Computed values

GaAl4As4Sb in I-4m2, (100) surface, 8.2 Å film by SCAN+rVV10 -> ionisation energy 5.18 eV
(11-20) AsB4PSb2 surface in R3m, rhombohedral, d_slab = 7.0 Å by LDA -> ionisation energy 5.27 eV
Cs2CeCl6 (cesium hexachlorocerate(IV)) in Fm-3m, cubic, (111) slab, d_slab = 12.2 Å by HISS -> ionisation energy 8.52 eV
(100) Ag2S3 surface in Fdd2, orthorhombic, d_slab = 15.0 Å by WC -> ionisation energy 5.29 eV
HfZrS6, sheet by r2SCAN (remark: doubtful) -> ionisation energy 6.30 eV
(10-11) δ-phase O12Y4Zr3 surface, d_slab = 9.6 Å by vdW-DF3-opt1 -> ionisation energy 5.58 eV
UO2F2 (uranyl fluoride) in R-3m, rhombohedral, nanosheet, 2L by r2SCAN -> ionisation energy 9.16 eV
(010) Lu2S2Te surface in Immm, orthorhombic, d_slab = 10.4 Å by r2SCAN -> ionisation energy 5.79 eV
(100) Al4As2GaSb3 surface in I-4m2, tetragonal, d_slab = 6.3 Å by HISS -> ionisation energy 5.47 eV
TiSnS4 in P21/c, (010) surface, 9.2 Å film by HSE06 -> ionisation energy 5.82 eV
(010) AsGaIn2P2 surface in Cm, monoclinic, d_slab = 6.1 Å by LDA -> ionisation energy 5.22 eV
(010) double perovskite strontium yttrium tantalate surface, d_slab = 11.7 Å by PBEsol -> ionisation energy 5.67 eV
(100) Cl4Cs2O2Ru surface in I4/mmm, tetragonal, d_slab = 10.9 Å by r2SCAN -> ionisation energy 6.55 eV
MnO6Pd2 in P-31m, trigonal, nanosheet, 1-layer by r2SCAN+rVV10 -> ionisation energy 8.12 eV
CrCu2Se4 in I-42m, tetragonal, nanosheet, 2L by r2SCAN+rVV10 -> ionisation energy 5.14 eV
(11-20) GaHRbSb surface in P3m1, trigonal, d_slab = 6.5 Å by HSE06 -> ionisation energy 4.09 eV